Compound & Space group & Case & Theory & Remark & Result & observed \\
\hline
orthorhombic ordered Mo$_{0.25}$W$_{0.75}$ & Immm, orthorhombic & cell parameters taken from TaW$_3$ & OFR2 & - & DOS near E$_F$ (about ±0.2 eV) 0.482 states/eV per atom; average electron speed at the Fermi level 7.095 10⁵ m/s & - \\
MoPd2Au2 & P-3m1 & - & HSE06 & - & DOS near E$_F$ (about ±0.2 eV) 0.604 states/eV per atom & - \\
tetragonal YPd$_2$Si$_2$ & I4/mmm, tetragonal & - & r2SCAN & - & DOS near E$_F$ (about ±0.2 eV) 0.458 states/eV per atom & - \\
tetragonal PdAuIn$_4$ & P4/mmm, tetragonal & - & HSEsol+SOC & - & DOS near E$_F$ (about ±0.2 eV) 0.291 states/eV per atom & - \\
tetragonal Zr$_3$NbAg$_2$ & P4/mmm, tetragonal & - & LDA & - & DOS near E$_F$ (about ±0.2 eV) 1.087 states/eV per atom & - \\
K2NiF4-type Sr$_2$CrO$_4$ & - & - & MVS & - & DOS near E$_F$ (about ±0.2 eV) 0.390 states/eV per atom; spin polarization near the Fermi level 100 %; highest spin magnetic moment among all atomic sites 2.015 Bohr magnetons & - \\
trigonal Co$_2$Al$_2$Si & P-3m1, trigonal & - & vdW-DF3-opt2 & - & DOS near E$_F$ (about ±0.2 eV) 0.602 states/eV per atom & - \\
tetragonal YRh$_2$NiB & P4/mmm, tetragonal & uniaxially strained by +2% along [100] & r2SCAN & - & DOS near E$_F$ (about ±0.2 eV) 0.062 states/eV per atom; energy relative to the unstrained structure 4.725 meV/atom; uniaxial stress (+ tensile, − compressive) 5.366 GPa & - \\
rhombohedral Sc$_3$S$_2$ & R-3m, rhombohedral & +4.5% shear deformation between [11-20] and [0001] & PBEsol & - & DOS near E$_F$ (about ±0.2 eV) 0.942 states/eV per atom; energy relative to the unstrained structure 6.166 meV/atom; shearing stress (τ) 2.269 GPa & - \\
hexagonal ZrNbAlC & P-6m2, hexagonal & - & HISS & - & DOS near E$_F$ (about ±0.2 eV) 0.274 states/eV per atom & - \\
tetragonal Ti$_2$Ge & I4/mmm, tetragonal & - & r2SCAN & - & DOS near E$_F$ (about ±0.2 eV) 0.605 states/eV per atom; average electron speed at the Fermi level 2.351 10⁵ m/s; polarization-averaged intraband plasma energy 2.524 eV; Drude ħω_p (ab-plane component) 2.165 eV; c-axis unscreened plasma energy 3.121 eV; orientationally averaged ρλ figure of merit 23.37 10⁻¹⁶ Ω m² & - \\
orthorhombic TlCu$_2$Bi & Pmmn, orthorhombic & - & WC & - & DOS near E$_F$ (about ±0.2 eV) 0.380 states/eV per atom & - \\
Fe3Ga & Immm & +2% uniaxial strain along [010] & r2SCAN & - & DOS near E$_F$ (about ±0.2 eV) 0.467 states/eV per atom; average electron speed at the Fermi level 4.767 10⁵ m/s; spin polarization near the Fermi level -32.59 %; highest spin magnetic moment among all atomic sites 2.737 Bohr magnetons; energy relative to the unstrained structure 2.793 meV/atom; uniaxial stress (+ tensile, − compressive) 3.741 GPa & unstrained Fe3Ga (Fm-3m): ordered moment = 1.5 μB (for Fe, 298 K, site A) \\
tetragonal ZrWCoSi$_2$ & I-4m2, tetragonal & - & PBEsol+SOC & - & DOS near E$_F$ (about ±0.2 eV) 0.878 states/eV per atom; highest spin magnetic moment among all atomic sites 0.928 Bohr magnetons; maximum absolute local orbital moment 0.039 Bohr magnetons & - \\
trigonal Pd$_2$PtIn$_3$ & P-3m1, trigonal & - & r2SCAN & - & DOS near E$_F$ (about ±0.2 eV) 0.310 states/eV per atom & - \\
hexagonal SrPt$_6$B$_2$ & P6/mmm, hexagonal & - & HSE12s & - & DOS near E$_F$ (about ±0.2 eV) 0.202 states/eV per atom & - \\
ZrW2Si6 & C222 & - & WC & doubtful: the average over energy may be far from the value at the Fermi level itself, and can even change the other way & DOS near E$_F$ (about ±0.2 eV) 0.280 states/eV per atom & - \\
orthorhombic gold(II) fluoride (AuF$_2$) & Cmce, orthorhombic & - & optB88-vdW & - & DOS near E$_F$ (about ±0.2 eV) 0.516 states/eV per atom & - \\
trigonal Ir$_2$Cd$_3$ & P-3m1, trigonal & cell parameters taken from Ir$_2$In$_3$ & vdW-DF-C09 & - & DOS near E$_F$ (about ±0.2 eV) 0.672 states/eV per atom & - \\
orthorhombic Hf$_2$TaVC$_4$ & Cmmm, orthorhombic & - & WC & - & DOS near E$_F$ (about ±0.2 eV) 0.410 states/eV per atom & - \\
rhombohedral ordered In$_{0.75}$Al$_{0.25}$Sb$_{0.5}$As$_{0.5}$ & R3m, rhombohedral & (0001) in-plane biaxial strain of -1.2% & LDA & - & DOS near E$_F$ (about ±0.2 eV) 0.038 states/eV per atom & - \\
tetragonal Ti$_3$In & P4/mmm, tetragonal & - & PBEsol & - & DOS near E$_F$ (about ±0.2 eV) 1.687 states/eV per atom; average electron speed at the Fermi level 1.925 10⁵ m/s; polarization-averaged intraband plasma energy 3.435 eV; Drude ħω_p (ab-plane component) 3.885 eV; c-axis unscreened plasma energy 2.282 eV; orientationally averaged ρλ figure of merit 10.23 10⁻¹⁶ Ω m² & - \\
tetragonal In$_3$AuBi$_4$ & I-42m, tetragonal & - & MS-PBEl & - & DOS near E$_F$ (about ±0.2 eV) 0.515 states/eV per atom & - \\
orthorhombic ordered Ti$_{0.5}$Hf$_{0.5}$ & Pmma, orthorhombic & - & WC & - & DOS near E$_F$ (about ±0.2 eV) 1.100 states/eV per atom; average electron speed at the Fermi level 2.645 10⁵ m/s & - \\
Ga3NPAs & P3m1 & at 10 GPa & HSE06 & - & DOS near E$_F$ (about ±0.2 eV) 0.052 states/eV per atom & - \\
hexagonal Mo$_2$Al$_2$C & P6$_3$/mmc, hexagonal & - & rev-vdW-DF2 & - & DOS near E$_F$ (about ±0.2 eV) 0.379 states/eV per atom & - \\
cubic Lu$_3$GaC & Pm-3m, cubic & - & PBEsol & - & DOS near E$_F$ (about ±0.2 eV) 0.168 states/eV per atom & - \\
tetragonal CdPbS$_2$ & P4/mmm, tetragonal & - & r2SCAN & - & DOS near E$_F$ (about ±0.2 eV) 0.104 states/eV per atom & - \\
AgCo2Al3 & P4/mmm & - & HSE06 & - & DOS near E$_F$ (about ±0.2 eV) 0.282 states/eV per atom; modulus of rigidity (Hill average) 82.35 GPa; Hill-averaged Young's modulus 207.5 GPa; C$_{11}$ 313.1 GPa; C$_{12}$ 66.83 GPa; C$_{13}$ 102.5 GPa & - \\
tetragonal Zr$_4$AuGe & I422, tetragonal & - & LDA & - & DOS near E$_F$ (about ±0.2 eV) 1.101 states/eV per atom & - \\
hexagonal Hf$_2$GaN & P6$_3$/mmc, hexagonal & +1.5% strain along [1-100], no Poisson relaxation & HISS & doubtful & DOS near E$_F$ (about ±0.2 eV) 0.258 states/eV per atom & - \\
cubic MgNbZnNi & F-43m, cubic & - & PBEsol & - & DOS near E$_F$ (about ±0.2 eV) 0.638 states/eV per atom; average electron speed at the Fermi level 3.153 10⁵ m/s; modulus of rigidity (Hill average) 54.86 GPa; Hill-averaged Young's modulus 145.0 GPa; C$_{11}$ 176.6 GPa; C$_{12}$ 114.4 GPa & - \\